We ran AM05 on BaIn₂Ga₂ [I4/mmm] and found that its lowest optical-branch frequency at the BZ center (negative for an imaginary mode) is 48.62 1/cm.
We ran DFT-HSE06 on Pb₃Hf₂O₇ [I4/mmm] and found that its lowest optical-branch frequency at the BZ center (negative for an imaginary mode) is -104.4 1/cm.
When WNi4 [I4/m] (+2% uniaxial strain along [100], other dimensions held) is calculated with DFT-PBEsol, the lowest optical-branch frequency at the BZ center (negative for an imaginary mode) is 174.0 1/cm.
When AgCNS [Pnnm] (+1.5% equibiaxial strain in (001)) is calculated with DFT-r2SCAN, the lowest optical-branch frequency at the BZ center (negative for an imaginary mode) is 13.94 1/cm.
When CaIn₂PbBr₆ [R3] (uniaxially strained by +1.5% along [0001]) is calculated with DFT-PBEsol, the lowest optical-branch frequency at the BZ center (negative for an imaginary mode) is 33.67 1/cm, the mean electronic dielectric constant ε_∞ is 4.453, the direction-averaged n(0) is 2.110 and the double refraction (n_e − n_o) is -0.038.
We ran DFT-r2SCAN on Mg₄SSeTe₂ [R3m] and found that its lowest optical-branch frequency at the BZ center (negative for an imaginary mode) is 32.06 1/cm.
When SrRhO₆I [P312] is calculated with PBEsol+U, the lowest optical-branch frequency at the BZ center (negative for an imaginary mode) is 127.4 1/cm.
We ran PET-OMat-S+D3(BJ) (machine-learned potential) on In3Ga4Sb7 [R3m] and found that its lowest optical-branch frequency at the BZ center (negative for an imaginary mode) is 19.73 1/cm, its directionally averaged lattice thermal conductivity κ_L at room temperature is 6.469 W/mK, its κ_lat ⊥ c at room temperature is 6.640 W/mK, its phonon thermal conductivity along the c-axis at room temperature is 6.127 W/mK and its κ_l,avg (300 K, no isotope scattering) is 6.517 W/mK.
We ran MACE-MPA-0 (machine-learned potential) on TaNb₃As₂P₂ [Cm] (-3.6% equibiaxial strain in (001)) and found that its lowest optical-branch frequency at the BZ center (negative for an imaginary mode) is 112.1 1/cm.
When Ru₂PtNi [Cmmm] is calculated with MACE-MPA-0 (machine-learned potential), the lowest optical-branch frequency at the BZ center (negative for an imaginary mode) is 57.85 1/cm.
When SnPb₃S₃Se [R3m] is calculated with DFT-PBEsol, the lowest optical-branch frequency at the BZ center (negative for an imaginary mode) is 34.99 1/cm.
When NbWSSe₃ [P3m1] (at 8 gigapascals) is calculated with optPBE-vdW, the lowest optical-branch frequency at the BZ center (negative for an imaginary mode) is 35.01 1/cm.
When Ba₂Mg [I4/mmm] (lattice fixed to that of Ba₂Al) is calculated with PET-MAD-S 1.6 (machine-learned potential), the lowest optical-branch frequency at the BZ center (negative for an imaginary mode) is 50.99 1/cm.
We ran DFT-PBEsol on HfAl2Mn3 [P4/mmm] (+3.6% shear strain between [100] and [001]) and found that its lowest optical-branch frequency at the BZ center (negative for an imaginary mode) is 119.4 1/cm.
We ran DFT-r2SCAN on RbLiSnCl₆ [P312] (-0.8% equibiaxial strain in (0001)) and found that its lowest optical-branch frequency at the BZ center (negative for an imaginary mode) is 50.27 1/cm.
When Li₂CrOF₅ [Cm] (lattice fixed to that of Li₂MoOF₅) is calculated with DFT-PBEsol, the lowest optical-branch frequency at the BZ center (negative for an imaginary mode) is 126.8 1/cm.
When B₄PBiSb₂ [R3m] is calculated with DFT (LDA), the lowest optical-branch frequency at the BZ center (negative for an imaginary mode) is 69.03 1/cm.
When SiTe₂ [Ibam] is calculated with rVV10, the lowest optical-branch frequency at the BZ center (negative for an imaginary mode) is 46.35 1/cm.
When LaAgGa₂ [R3̄m] is calculated with HSE12s, the lowest optical-branch frequency at the BZ center (negative for an imaginary mode) is 83.15 1/cm.
We ran r2SCAN+D3(BJ) on Sn₃ZnO₄ [Amm2] (-3% equibiaxial strain in (001)) and found that its lowest optical-branch frequency at the BZ center (negative for an imaginary mode) is 77.66 1/cm.
We ran DFT-PBEsol on Sr2YScAg4Zn2 [C222] and found that its lowest optical-branch frequency at the BZ center (negative for an imaginary mode) is 26.60 1/cm.
When Zn₂Pt₅Cu [I4/mmm] is calculated with DFT-PBEsol, the lowest optical-branch frequency at the BZ center (negative for an imaginary mode) is 48.93 1/cm, the basal-plane ρ_e-ph at room temperature is 10.51 μΩ·cm, the ρ_c (phonon-limited, 300 K) is 10.52 μΩ·cm, the λ_e-ph is 0.288 and the electron mean free path (EMFP) at room temperature is 10.23 nm.
We ran DFT-r2SCAN on Fr₂MgTe₂ [Ibam] and found that its lowest optical-branch frequency at the BZ center (negative for an imaginary mode) is 31.67 1/cm, its mean electronic dielectric constant ε_∞ is 4.061 and its direction-averaged n(0) is 2.015.
We ran PET-OMat-S (machine-learned potential) on Al₃W₂Mo [P2/m] and found that its lowest optical-branch frequency at the BZ center (negative for an imaginary mode) is 77.89 1/cm.
When B₃N₂P [I4̄m2] is calculated with vdW-DF3-opt1, the lowest optical-branch frequency at the BZ center (negative for an imaginary mode) is 352.7 1/cm.
We ran DFT-HSE06 on BaAg2Si2 [I4/mmm] (-1% biaxial strain in the (110) plane) and found that its lowest optical-branch frequency at the BZ center (negative for an imaginary mode) is 71.17 1/cm.
When La₂MgCd [P4/mmm] is calculated with DFT-PBEsol, the lowest optical-branch frequency at the BZ center (negative for an imaginary mode) is 81.32 1/cm.
We ran DFT-PBEsol on Rb3CdH5 [I4/mcm] (on the lattice of Cs3CdH5) and found that its lowest optical-branch frequency at the BZ center (negative for an imaginary mode) is 17.54 1/cm, its mean electronic dielectric constant ε_∞ is 3.071, its direction-averaged n(0) is 1.753 and its double refraction (n_e − n_o) is 0.030.
When RuPSe [P2₁/c] (+0.75% equibiaxial strain in (001)) is calculated with PET-OMat-S (machine-learned potential), the lowest optical-branch frequency at the BZ center (negative for an imaginary mode) is 126.0 1/cm.
We ran DFT-PBEsol on rutile SnO₂ [P4₂/mnm] (uniaxially strained by -1.5% along [110]) and found that its lowest optical-branch frequency at the BZ center (negative for an imaginary mode) is 93.57 1/cm, its directionally averaged lattice thermal conductivity κ_L at room temperature is 36.73 W/mK, its κ_lat ⊥ c at room temperature is 31.54 W/mK, its phonon thermal conductivity along the c-axis at room temperature is 47.10 W/mK and its κ_l,avg (300 K, no isotope scattering) is 38.54 W/mK. As measured, unstrained SnO2 (P42/mnm) has a thermal conductivity of 30.3 W/(m K) (ceramic, 311 K, 98% SnO2, bulk density 6.62 g/cm3). As measured, unstrained SnO2 (rutile, P42/mnm) has a thermal conductivity of 55 W/(m K) (in the basal plane). As measured, unstrained SnO2 (tetragonal, P42/mnm) has a thermal conductivity of 51.4 W/(m K) (single crystal, along c, 298 K, laser flash).
We ran DFT-PBEsol on V₂Ru₃Zn [P4/mmm] (uniaxially strained by -1.6% along [001]) and found that its lowest optical-branch frequency at the BZ center (negative for an imaginary mode) is 121.7 1/cm.
When tetragonal scheelite BiVO₄ [I4₁/a] ((001) in-plane biaxial strain of +2%, no out-of-plane cell relaxation) is calculated with DFT-PBEsol, the lowest optical-branch frequency at the BZ center (negative for an imaginary mode) is 32.57 1/cm, the mean electronic dielectric constant ε_∞ is 7.083, the direction-averaged n(0) is 2.661 and the double refraction (n_e − n_o) is -0.205. In experiments on unstrained BiVO4 (phase not stated), the refractive index is 2.45 (at 670 nm, mean index).